DFT results

Within PBEsol, AuAg₂Sn (P6̄m2) is found to have a Voigt–Reuss–Hill shear modulus of 11.92 GPa, a VRH Young's modulus of 34.36 GPa, a stiffness matrix element C11 of 109.2 GPa, a stiffness matrix element C12 of 92.02 GPa, a stiffness matrix element C13 of 84.59 GPa and a stiffness matrix element C33 of 150.8 GPa. Within PET-MAD-S 1.6 (machine-learned potential), TiVC₂ (P4̄m2) is found to have a Voigt–Reuss–Hill shear modulus of 78.36 GPa, a VRH Young's modulus of 207.8 GPa, a stiffness matrix element C11 of 306.6 GPa, a stiffness matrix element C12 of 128.8 GPa, a stiffness matrix element C13 of 157.6 GPa and a stiffness matrix element C33 of 291.0 GPa. rock-salt CsCl (Fm-3m) was studied in PBE, where its Voigt–Reuss–Hill shear modulus equals 6.36 GPa, its VRH Young's modulus equals 16.24 GPa, its stiffness matrix element C11 equals 27.06 GPa, its stiffness matrix element C12 equals 4.57 GPa and its stiffness matrix element C44 equals 4.26 GPa. In experiments on CsCl (CsCl type, Pm-3m), the shear modulus is 10.14 GPa (286 K, Hill average from single-crystal constants, ultrasonic pulse). In experiments on CsCl (cubic, Pm-3m), the Young's modulus is 25 GPa (293 K, polycrystal average from single-crystal data). ZnSe (Cmc21) was studied in PBEsol, where its Voigt–Reuss–Hill shear modulus equals 27.93 GPa, its VRH Young's modulus equals 73.27 GPa, its Poisson's ratio νH in the Hill approximation equals 0.312, its longitudinal wave velocity of the polycrystalline aggregate equals 4.370 km/s, its transverse elastic wave velocity in the polycrystal equals 2.286 km/s and its ΘD (elastic) equals 270.0 K. In the lab, ZnSe (F-43m) shows a shear modulus of 28.5 GPa (polycrystal), a Young's modulus of 70.3 GPa (polycrystal, CVD material), a Poisson's ratio of 0.29, a longitudinal speed of sound of 4.37 km/s and a transverse speed of sound of 2.46 km/s. In the lab, ZnSe (cubic, F-43m) shows a Debye temperature of 273 K (300 K). BGaP₂ (P4̄m2) was studied in PET-OMat-S (machine-learned potential), where its Voigt–Reuss–Hill shear modulus equals 75.82 GPa, its VRH Young's modulus equals 185.1 GPa, its stiffness matrix element C11 equals 214.8 GPa, its stiffness matrix element C12 equals 39.45 GPa, its stiffness matrix element C13 equals 69.55 GPa and its stiffness matrix element C33 equals 208.7 GPa. Within PET-OMAD-S (machine-learned potential), Hf₂TiN₃ (I4/mmm) is found to have a Voigt–Reuss–Hill shear modulus of 157.1 GPa, a VRH Young's modulus of 392.9 GPa, a stiffness matrix element C11 of 480.2 GPa, a stiffness matrix element C12 of 221.6 GPa, a stiffness matrix element C13 of 116.6 GPa and a stiffness matrix element C33 of 500.4 GPa. SnSiO₄ (I4̄) was studied in PBEsol, where its Voigt–Reuss–Hill shear modulus equals 12.71 GPa, its VRH Young's modulus equals 31.34 GPa, its stiffness matrix element C11 equals 46.01 GPa, its stiffness matrix element C12 equals -5.88 GPa and its stiffness matrix element C13 equals 15.88 GPa. A15 Mo₃Ge was studied in PBEsol, where its Voigt–Reuss–Hill shear modulus equals 130.3 GPa, its VRH Young's modulus equals 334.7 GPa, its stiffness matrix element C11 equals 471.5 GPa, its stiffness matrix element C12 equals 152.5 GPa, its stiffness matrix element C44 equals 113.8 GPa and its Poisson's ratio νH in the Hill approximation equals 0.284.